{"compound": "InGaAsSb", "space_group": "R3m", "system": "(112̄0) surface plane, t_film = 8.8 Å", "method": "PET-OMat-S (machine-learned potential)", "surface energy γ [J/m²]": 0.29}
{"compound": "Ba3Sr", "space_group": "Fm-3m", "system": "(110) surface, 3.4 Å film", "method": "SevenNet-l3i5 (machine-learned potential)", "surface energy γ [J/m²]": 0.20}
{"compound": "Th₂Ga", "space_group": "I4/mcm", "system": "(100) surface plane, t_film = 11.2 Å", "method": "r2SCAN+D4", "surface energy γ [J/m²]": 1.69}
{"compound": "zinc-blende AlSb", "system": "(110) surface plane, t_film = 6.5 Å", "method": "DFT (PBE)", "remark": "doubtful: it includes the strain energy of another functional's geometry", "surface energy γ [J/m²]": 0.61}
{"compound": "TiVO₄", "space_group": "Pc", "system": "(010) surface plane, t_film = 9.1 Å", "method": "MACE-MPA-0 (machine-learned potential)", "surface energy γ [J/m²]": 0.63}
{"compound": "Cd₂ZnS₂Se", "space_group": "Imm2", "system": "(010) surface plane, t_film = 12.1 Å", "method": "DFT (PBEsol)", "surface energy γ [J/m²]": 0.44}
{"compound": "ZrTi₂", "space_group": "P6/mmm", "system": "(101̄0) surface plane, t_film = 16.1 Å", "method": "EAM (force field)", "surface energy γ [J/m²]": 1.42}
{"compound": "PtNiGe2", "space_group": "P21/m", "system": "(010) surface, 5.4 Å film", "method": "PET-OMat-S (machine-learned potential)", "surface energy γ [J/m²]": 1.15}
{"compound": "MnFePdNi", "space_group": "Ama2", "system": "(100) surface, 6.5 Å film", "method": "PET-OMat-S (machine-learned potential)", "surface energy γ [J/m²]": 1.61}
{"compound": "Al3PN2", "space_group": "Cmc21", "system": "(110) surface, 15.1 Å film", "method": "PET-OMAD-S (machine-learned potential)", "surface energy γ [J/m²]": 1.33}
{"compound": "ordered Hf₀.₅Zr₀.₅C", "space_group": "P4/mmm", "system": "(110) surface plane, t_film = 7.0 Å", "method": "PW91", "remark": "doubtful: it includes the strain energy of another functional's geometry", "surface energy γ [J/m²]": 1.66}
{"compound": "SbVTe4", "space_group": "Pmn21", "system": "(100) surface, 3.6 Å film", "method": "PET-OMAD-S (machine-learned potential)", "surface energy γ [J/m²]": 0.26}
{"compound": "ordered Ga₀.₈Al₀.₂As", "space_group": "Cm", "system": "(112̄0) surface plane, t_film = 8.1 Å", "method": "DFT (r2SCAN)", "surface energy γ [J/m²]": 0.74}
{"compound": "L12 MnNi₃", "system": "(111) surface plane, t_film = 4.1 Å", "method": "PET-OMat-S (machine-learned potential)", "surface energy γ [J/m²]": 2.01}
{"compound": "MoCoSi", "space_group": "Pnma", "system": "(001) surface, 10.4 Å film", "method": "DFT (PBE)", "surface energy γ [J/m²]": 2.87}
{"compound": "orthorhombic InS", "space_group": "Pnnm", "system": "(001) surface, 3.9 Å film", "method": "DFT (PBEsol)", "surface energy γ [J/m²]": 0.19}
{"compound": "beta-NaFeO2-type MgSiN₂", "system": "(100) surface plane, t_film = 5.3 Å", "method": "DFT (PBE)", "surface energy γ [J/m²]": 1.70}
{"compound": "CoNiSi4", "space_group": "I41/amd", "system": "(110) surface, 3.8 Å film", "method": "DFT (PBE)", "surface energy γ [J/m²]": 1.46}
{"compound": "face-centered cubic Ru", "system": "(110) surface plane, t_film = 9.3 Å", "method": "DFT (PBEsol)", "surface energy γ [J/m²]": 3.32}
{"compound": "RuNiGeSi", "space_group": "P21", "system": "(100) surface, 4.7 Å film", "method": "DFT (PBEsol)", "remark": "doubtful: it includes the strain energy of another functional's geometry", "surface energy γ [J/m²]": 1.74}
{"compound": "4H hexagonal Ag", "system": "(0001) surface plane, t_film = 4.7 Å", "method": "DFT (PBEsol)", "surface energy γ [J/m²]": 0.98, "lab value": "Ag (Fm-3m): mean surface energy = 1.14 J/m²"}
{"compound": "zinc-blende InBi", "system": "(110) surface plane, t_film = 7.3 Å", "method": "SevenNet-0 (machine-learned potential)", "surface energy γ [J/m²]": 0.27}
{"compound": "Sc₂InGaN₄", "space_group": "P2₁/m", "system": "(010) surface plane, t_film = 7.9 Å", "method": "DFT (PBEsol)", "surface energy γ [J/m²]": 2.22}
{"compound": "SiC", "space_group": "P6₃/mmc", "system": "(101̄0) surface plane, t_film = 9.9 Å", "method": "DFT (PBEsol)", "surface energy γ [J/m²]": 3.31, "lab value": "SiC (phase not stated): mean surface energy = 2.8 J/m² (ceramic)"}
{"compound": "CoAgAl₂", "space_group": "P4mm", "system": "(110) surface plane, t_film = 4.5 Å", "method": "MACE-MPA-0 (machine-learned potential)", "surface energy γ [J/m²]": 1.03}
{"compound": "rock-salt KCl", "space_group": "Fm-3m", "system": "(001) surface, 15.6 Å film", "method": "DFT (PBE)", "remark": "doubtful: it includes the strain energy of another functional's geometry", "surface energy γ [J/m²]": 0.10, "lab value": "surface energy = 0.11 J/m² ((001) face, extrapolated to 0 K, cleavage or contact angle)"}
{"compound": "WMo", "space_group": "Cmmm", "system": "(010) surface, 4.5 Å film", "method": "DFT (PBE)", "surface energy γ [J/m²]": 2.93}
{"compound": "ordered CdS₀.₈Se₀.₂", "space_group": "R3m", "system": "(112̄0) surface plane, t_film = 8.5 Å", "method": "DFT (PBE)", "surface energy γ [J/m²]": 0.31}
{"compound": "FeNiB₂", "space_group": "P2₁/m", "system": "(010) surface plane, t_film = 6.0 Å", "method": "DFT-LDA", "remark": "doubtful: it includes the strain energy of another functional's geometry", "surface energy γ [J/m²]": 3.56}
{"compound": "ZrGeO4", "space_group": "I-4m2", "system": "(100) surface, 7.6 Å film", "method": "DFT (PBEsol)", "surface energy γ [J/m²]": 0.91}
{"compound": "AgCuAl₂", "space_group": "P4mm", "system": "(110) surface plane, t_film = 4.0 Å", "method": "DFT (PBEsol)", "surface energy γ [J/m²]": 1.22}
{"compound": "cubic SrF₂", "space_group": "Fm3̄m", "system": "(111) surface plane, t_film = 13.3 Å", "method": "DFT (PBE)", "remark": "doubtful: it includes the strain energy of another functional's geometry", "surface energy γ [J/m²]": 0.30, "lab value": "surface energy = 0.43 J/m² (single crystal, (111) face, cleavage)"}